Formula & Case & Functional & Remark & Result \\
\hline
bare TiN(100) & reaction [C4H9N]H* + Ru(EtCp)2 → [C4H9N]Ru(EtCp)* + EtCpH (Ru(EtCp)2 = bis(ethylcyclopentadienyl)ruthenium) at a full inhibitor layer of butylamine (bound by BuNH2 → C4H10N* + ½ H2; 5.6 per nm²), less one molecule per cell,, 1.78 nm² cell, gas at 10 Pa & transition-state theory on r2SCAN+rVV10 & not checked against measurements; a lower path may exist; from a constrained structure, not a true saddle; the final products' energy is unknown; with estimated vibrations & log10 of the net rate per site in s⁻¹ at 150 °C, ignoring competing reactions -64.7; log10 of the net rate per site in s⁻¹ at 250 °C, ignoring competing reactions -52.5; log10 of the net rate per site in s⁻¹ at 350 °C, ignoring competing reactions -44.2 \\
clean (110) facet of Mo & reaction SiH3(NiPr2) → SiH3* + NiPr2* (SiH3(NiPr2) = (diisopropylamino)silane) at a full inhibitor layer of aniline (bound by aniline → C6H6N* + ½ H2; 2.6 per nm²), in-plane cell area 1.54 nm², pressure of the gas 10 Pa & transition-state theory on r2SCAN+rVV10 & not checked against measurements; from a constrained structure, not a true saddle; the final products' energy is unknown; the inhibitors move aside, over an unknown barrier; with estimated vibrations & log10 of the net rate per site in s⁻¹ at 150 °C, ignoring competing reactions -50.5; log10 of the net rate per site in s⁻¹ at 250 °C, ignoring competing reactions -41.2; log10 of the net rate per site in s⁻¹ at 350 °C, ignoring competing reactions -34.8 \\
amorphous HfO2 film surface with an areal OH density of 6.7/nm² & reaction Hf(NMe2)4 → HfC8H24N4(H)* (in which the surface's O-H bond parts, with what it took from the surface in brackets; Hf(NMe2)4 = tetrakis(dimethylamido)hafnium) at a full inhibitor layer of benzenethiol (bound by PhSH + OH* → C6H5S* + H2O; 4.2 per nm²), in-plane cell area 1.19 nm², pressure of the gas 10 Pa & transition-state theory on HSE06-D3(BJ)//r2SCAN+rVV10 & not checked against measurements; a product has no bond to the surface, and might desorb; an unconfirmed saddle; one patch of a glass that a learned potential made; other bonds change too; the product can fall back, so it assumes a further step that takes 1 s; with estimated vibrations & log10 of the net rate per site in s⁻¹ at 150 °C, ignoring competing reactions -26.6; log10 of the net rate per site in s⁻¹ at 250 °C, ignoring competing reactions -22.6; log10 of the net rate per site in s⁻¹ at 350 °C, ignoring competing reactions -21.4 \\
amorphous SiO2 with 4.1 OH per nm², carrying the product of O-H* + Mo(PhEt)2 → O-Mo(PhEt)(PhEt·H)* & reaction Mo(PhEt)(PhEt·H)* + H2 → MoH(PhEt)(PhEt·H)* + H* (with that H on an atom that held the fragment), in-plane cell area 1.45 nm², pressure of the gas 10 Pa & transition-state theory on optB88-vdW//r2SCAN+rVV10 & not checked against measurements; a by-product's leaving isn't counted; a lower path may exist; a product has no bond to the surface, and might desorb; a structure isn't fully relaxed; one patch of a glass that a learned potential made; other bonds change too; the precursor's own reaction is doubtful; the product can fall back, so it assumes a further step that takes 1 s; the saddle covers only part of the step; the slab has a lower form & log10 of the net rate per site in s⁻¹ at 150 °C, ignoring competing reactions -12.1; log10 of the net rate per site in s⁻¹ at 250 °C, ignoring competing reactions -11.8; log10 of the net rate per site in s⁻¹ at 350 °C, ignoring competing reactions -11.6; log10 of the net rate per site in s⁻¹ at 450 °C, ignoring competing reactions -11.5 \\
amorphous Al2O3 film surface with an areal OH density of 7.2/nm² & reaction Mo(cht)(CO)3 → Mo(cht)(CO)2* + CO (Mo(cht)(CO)3 = tricarbonyl(cycloheptatriene)molybdenum), in-plane cell area 1.11 nm², pressure of the gas 10 Pa & transition-state theory on optB88-vdW//r2SCAN+rVV10 & r2SCAN+rVV10 missed its lab check on sticking probabilities; one patch of a glass that a learned potential made; the slab has a lower form & log10 of the net rate per site in s⁻¹ at 150 °C, ignoring competing reactions -4.8; log10 of the net rate per site in s⁻¹ at 250 °C, ignoring competing reactions -4.3; log10 of the net rate per site in s⁻¹ at 350 °C, ignoring competing reactions -3.9; log10 of the net rate per site in s⁻¹ at 450 °C, ignoring competing reactions -3.7 \\
clean (0001) facet of Ru & reaction [C2H4S2]H* + Ru(EtCp)2 → [C2H4S2]Ru(EtCp)* + EtCpH (Ru(EtCp)2 = bis(ethylcyclopentadienyl)ruthenium) at a full inhibitor layer of 1,2-ethanedithiol (bound by ethanedithiol → C2H5S2* + ½ H2; 3.2 per nm²), in-plane cell area 1.57 nm², pressure of the gas 10 Pa & transition-state theory on optB88-vdW//r2SCAN+rVV10 & not checked against measurements; other bonds change too; with estimated vibrations & log10 of the net rate per site in s⁻¹ at 150 °C, ignoring competing reactions -9.8; log10 of the net rate per site in s⁻¹ at 250 °C, ignoring competing reactions -8.2; log10 of the net rate per site in s⁻¹ at 350 °C, ignoring competing reactions -7.1 \\
bare W(110) & reaction Hf(OiPr)4 → C12H27HfO4* + H* (by C-H scission; Hf(OiPr)4 = tetraisopropoxohafnium) at a full inhibitor layer of acetylacetone (enol) (bound by Hacac → C5H7O2* + ½ H2; 2.7 per nm²), 1.48 nm² cell, gas at 10 Pa & transition-state theory on rev-vdW-DF2//r2SCAN+rVV10 & not checked against measurements; assumes that the H is carried off; with estimated vibrations & log10 of the net rate per site in s⁻¹ at 150 °C, ignoring competing reactions -22.8; log10 of the net rate per site in s⁻¹ at 250 °C, ignoring competing reactions -19.7; log10 of the net rate per site in s⁻¹ at 350 °C, ignoring competing reactions -17.6 \\
amorphous Si3N4 with 4.3 NH2 and 4.3 NH per 100 Å² of surface & reaction N-H* + Ru(tmm)(CO)3 → N-Ru(CO)3(tmm·H)* (Ru(tmm)(CO)3 = tricarbonyl(trimethylenemethane)ruthenium) at a full inhibitor layer of butanal (bound by butanal → C4H8O*; 0.9 per nm²), in-plane cell area 1.16 nm², pressure of the gas 10 Pa & transition-state theory on ωB97M-V//r2SCAN+rVV10 & not checked against measurements; from a constrained structure, not a true saddle; its edge-sharing tetrahedra may be unusually reactive; one patch of a glass that a learned potential made; the product can fall back, so it assumes a further step that takes 1 s; the slab has a lower form; the true top may be higher; with estimated vibrations & log10 of the net rate per site in s⁻¹ at 150 °C, ignoring competing reactions -8.6; log10 of the net rate per site in s⁻¹ at 250 °C, ignoring competing reactions -9.5; log10 of the net rate per site in s⁻¹ at 350 °C, ignoring competing reactions -10.2 \\
Cu2O(100) with a bridging OH density of 5.6 nm⁻², as a model of the native oxide on Cu & reaction HfCl4 → HfCl3* + Cl* at a full inhibitor layer of (dimethylamino)trimethylsilane (bound by SiMe3(NMe2) + H* → SiC3H9* + C2H7N; 2.8 per nm²), in-plane cell area 1.43 nm², pressure of the gas 10 Pa & transition-state theory on r2SCAN+rVV10 & not checked against measurements; a product has no bond to the surface, and might desorb; a surface atom is drawn up, over an unknown barrier; with estimated vibrations & log10 of the net rate per site in s⁻¹ at 150 °C, ignoring competing reactions -8.8; log10 of the net rate per site in s⁻¹ at 250 °C, ignoring competing reactions -7.4; log10 of the net rate per site in s⁻¹ at 350 °C, ignoring competing reactions -6.5 \\
amorphous InGaZnO4 film surface with an areal OH density of 6.9/nm² & reaction C3H9OSi* + H* → C3H10OSi at a full inhibitor layer of (dimethylamino)trimethylsilane (bound by SiMe3(NMe2) + H* → SiC3H9* + C2H7N; 3.4 per nm²), 1.16 nm² supercell & transition-state theory on HSE06-D3(BJ)//r2SCAN+rVV10 & r2SCAN+rVV10 missed its lab check on layers' densities and losses; one patch of a glass that a learned potential made; the loss may only thin the layer; the saddle may be that of another motion; the slab has a lower form & log10 of the net rate per site in s⁻¹ at 150 °C, ignoring competing reactions -14.2; log10 of the net rate per site in s⁻¹ at 250 °C, ignoring competing reactions -8.0; log10 of the net rate per site in s⁻¹ at 350 °C, ignoring competing reactions -3.7; log10 of the net rate per site in s⁻¹ at 450 °C, ignoring competing reactions -0.7 \\
clean (111) facet of Cu & reaction C3H7Cl2Si* + H2 → C3H8Cl2Si + H* at a full inhibitor layer of trichloro(propyl)silane (bound by Si(nPr)Cl3 → SiC3H7Cl2* + Cl*; 2.0 per nm²), in-plane cell area 1.48 nm², pressure of the gas 10 Pa & transition-state theory on rev-vdW-DF2//r2SCAN+rVV10 & r2SCAN+rVV10 missed its lab check on layers' densities and losses & log10 of the net rate per site in s⁻¹ at 150 °C, ignoring competing reactions -4.8; log10 of the net rate per site in s⁻¹ at 250 °C, ignoring competing reactions -3.4; log10 of the net rate per site in s⁻¹ at 350 °C, ignoring competing reactions -2.4; log10 of the net rate per site in s⁻¹ at 450 °C, ignoring competing reactions -1.6 \\
clean (111) facet of Pt & reaction Ru(tmm)(CO)3 → C7H5O3Ru* + H* (by C-H scission; Ru(tmm)(CO)3 = tricarbonyl(trimethylenemethane)ruthenium) at a full inhibitor layer of trimethoxy(propyl)silane (bound by Si(nPr)(OMe)3 → SiC6H15O3* + ½ H2; 1.8 per nm²), in-plane cell area 1.67 nm², pressure of the gas 10 Pa & transition-state theory on r2SCAN+rVV10 & not checked against measurements; an unconfirmed saddle; assumes that the H is carried off; with estimated vibrations & log10 of the net rate per site in s⁻¹ at 150 °C, ignoring competing reactions -13.6; log10 of the net rate per site in s⁻¹ at 250 °C, ignoring competing reactions -11.4; log10 of the net rate per site in s⁻¹ at 350 °C, ignoring competing reactions -9.8 \\
wurtzite CoO(0001) with 5.7 bridging OH per nm² (a model of cobalt's native oxide) & reaction Ru(dmbd)(CO)3 → C9H9O3Ru* + H* (by C-H scission; Ru(dmbd)(CO)3 = tricarbonyl(2,3-dimethylbutadiene)ruthenium), 1.40 nm² cell, gas at 10 Pa & transition-state theory on HSE06-D3(BJ)//r2SCAN+rVV10 & r2SCAN+rVV10 missed its lab check on sticking probabilities; a by-product's leaving isn't counted; a lower path may exist; the product can fall back, so it assumes a further step that takes 1 s; with estimated vibrations & log10 of the net rate per site in s⁻¹ at 150 °C, ignoring competing reactions -14.2; log10 of the net rate per site in s⁻¹ at 250 °C, ignoring competing reactions -14.4; log10 of the net rate per site in s⁻¹ at 350 °C, ignoring competing reactions -14.5; log10 of the net rate per site in s⁻¹ at 450 °C, ignoring competing reactions -14.6 \\
disordered RuO2 layer on Ru(0001), with 3.8 OH per nm² (a model of ruthenium's native oxide) & reaction MoCl5 → MoCl4* + Cl* at a full inhibitor layer of bis(dimethylamino)dimethylsilane (bound by SiMe2(NMe2)2 + H* → SiC4H12N* + C2H7N; 1.9 per nm²), 1.57 nm² cell, gas at 10 Pa & transition-state theory on r2SCAN+rVV10 & not checked against measurements; from a constrained structure, not a true saddle; one patch of a glass that a learned potential made; other bonds change too; the adsorbed precursor is ionized, so this holds only at about one per cell; the product can fall back, so it assumes a further step that takes 1 s; with estimated vibrations & log10 of the net rate per site in s⁻¹ at 250 °C, ignoring competing reactions 4.1; log10 of the net rate per site in s⁻¹ at 400 °C, ignoring competing reactions 0.8; log10 of the net rate per site in s⁻¹ at 550 °C, ignoring competing reactions -2.0 \\
amorphous Ta2O5 film surface with an areal OH density of 4.7/nm² & reaction [C2H5O]* + HfCl4 → Cl* + [C2H5O]HfCl3 at a full inhibitor layer of ethanol (bound by EtOH + OH* → C2H5O* + H2O; 4.7 per nm²), in-plane cell area 1.27 nm², pressure of the gas 10 Pa & transition-state theory on HSE06-D3(BJ)//r2SCAN+rVV10 & not checked against measurements; from a constrained structure, not a true saddle; in the adsorbed product the ligand only bridges to the surface; one patch of a glass that a learned potential made; the products lie above the transition state; the slab has a lower form; the top may be a constrained point on the way into the layer; with estimated vibrations & log10 of the net rate per site in s⁻¹ at 150 °C, ignoring competing reactions 3.1; log10 of the net rate per site in s⁻¹ at 250 °C, ignoring competing reactions 2.4; log10 of the net rate per site in s⁻¹ at 350 °C, ignoring competing reactions 2.0 \\
bare WC(0001), ending in W & reaction [C6H5N]H* + Ru(EtCp)2 → [C6H5N]Ru(EtCp)* + EtCpH (Ru(EtCp)2 = bis(ethylcyclopentadienyl)ruthenium) at a full inhibitor layer of aniline (bound by aniline → C6H6N* + ½ H2; 3.4 per nm²), in-plane cell area 0.88 nm², pressure of the gas 10 Pa & transition-state theory on r2SCAN+rVV10 & not checked against measurements; crowded by its periodic images; the product can fall back, so it assumes a further step that takes 1 s; with estimated vibrations & log10 of the net rate per site in s⁻¹ at 150 °C, ignoring competing reactions -17.6; log10 of the net rate per site in s⁻¹ at 250 °C, ignoring competing reactions -17.0; log10 of the net rate per site in s⁻¹ at 350 °C, ignoring competing reactions -15.4 \\
amorphous TiO2 film surface with an areal OH density of 4.1/nm² & reaction O-H* + HfCl4 → O-HfCl3* + HCl at a full inhibitor layer of trimethoxy(propyl)silane (bound by Si(nPr)(OMe)3 + H* → SiC5H13O2* + CH4O; 2.0 per nm²), in-plane cell area 1.46 nm², pressure of the gas 10 Pa & transition-state theory on r2SCAN+rVV10 & not checked against measurements; from a constrained structure, not a true saddle; one patch of a glass that a learned potential made; the rate leaves out the wait in a deeper state, so may be far too fast; the top may be a constrained point on the way into the layer; with estimated vibrations & log10 of the net rate per site in s⁻¹ at 150 °C, ignoring competing reactions 1.5; log10 of the net rate per site in s⁻¹ at 250 °C, ignoring competing reactions 3.0; log10 of the net rate per site in s⁻¹ at 350 °C, ignoring competing reactions 2.5 \\
H-terminated Si(110) (one H per top-layer Si atom) & reaction Si-H* + SiHCl3 → Si-SiCl3* + H2, in-plane cell area 1.25 nm², pressure of the gas 10 Pa & transition-state theory on r2SCAN+rVV10 & this method missed its lab check on sticking probabilities; with estimated vibrations & log10 of the net rate per site in s⁻¹ at 150 °C, ignoring competing reactions -27.3; log10 of the net rate per site in s⁻¹ at 250 °C, ignoring competing reactions -22.1; log10 of the net rate per site in s⁻¹ at 350 °C, ignoring competing reactions -18.5; log10 of the net rate per site in s⁻¹ at 450 °C, ignoring competing reactions -15.9 \\
2×1 reconstruction of the Si0.5Ge0.5 (100) surface terminated with one hydrogen per dimerized atom & reaction Ge-H* + SiH4 → Ge-SiH3* + H2, in-plane cell area 1.22 nm², pressure of the gas 10 Pa & transition-state theory on optB88-vdW//r2SCAN+rVV10 & r2SCAN+rVV10 missed its lab check on sticking probabilities; one random arrangement of the alloy & log10 of the net rate per site in s⁻¹ at 150 °C, ignoring competing reactions -17.1; log10 of the net rate per site in s⁻¹ at 250 °C, ignoring competing reactions -13.3; log10 of the net rate per site in s⁻¹ at 350 °C, ignoring competing reactions -10.8; log10 of the net rate per site in s⁻¹ at 450 °C, ignoring competing reactions -8.9 \\
hydroxylated monoclinic ZrO2(-111), with 4.5 bridging OH per nm² & reaction C4H9O2* + H2 → C4H10O2 + H* at a full inhibitor layer of butanal (bound by butanal + H* → C4H9O*; 3.0 per nm²), 1.33 nm² cell, gas at 10 Pa & transition-state theory on ωB97M-V//r2SCAN+rVV10 & r2SCAN+rVV10 missed its lab check on layers' densities and losses; the reference surface relaxed to a lower form & log10 of the net rate per site in s⁻¹ at 150 °C, ignoring competing reactions -24.0; log10 of the net rate per site in s⁻¹ at 250 °C, ignoring competing reactions -17.8; log10 of the net rate per site in s⁻¹ at 350 °C, ignoring competing reactions -13.6; log10 of the net rate per site in s⁻¹ at 450 °C, ignoring competing reactions -10.6 \\
OH-terminated a-MoO3 (4.1 OH/nm²) as a model for molybdenum native oxide & reaction O-H* + HfCl4 → O-HfCl3* + HCl at a full inhibitor layer of acetic acid (bound by AcOH + OH* → C2H3O2* + H2O; 4.1 per nm²), less one molecule per cell,, in-plane cell area 1.46 nm², pressure of the gas 10 Pa & transition-state theory on rev-vdW-DF2//r2SCAN+rVV10 & not checked against measurements; a structure isn't fully relaxed; from a constrained structure, not a true saddle; one patch of a glass that a learned potential made; the reference layer relaxed to a lower form; the true top may be higher; with estimated vibrations & log10 of the net rate per site in s⁻¹ at 150 °C, ignoring competing reactions 4.2; log10 of the net rate per site in s⁻¹ at 250 °C, ignoring competing reactions 4.0; log10 of the net rate per site in s⁻¹ at 350 °C, ignoring competing reactions 3.7 \\